Calculated properties

At the r2SCAN level, Mo2CoB2 (Immm) shows an E_f of -0.46 eV atom⁻¹.